compound; case; theory; remark; ⁶⁷Zn quadrupole coupling C_Q (eQV_zz/h) [MHz]
amorphous InGaZnO4 with a low mass density of 4.75 g cm⁻³; "Zn atom (bonded to 4 O; 3.74 Å from the defect) at interstitial H (charge -1; as a hydroxyl; nearest metals Ga at 2.4 Å, Zn at 2.6 Å, In at 2.8 Å, Zn at 3.3 Å and Zn at 3.4 Å)"; LAK on r2SCAN geometries; "such values missed their lab check; a learned potential made the glass; metals trap two of the electrons, and in HSE06 such forms are almost never as stable as charge +1; includes a lasting rearrangement of the glass"; -9.7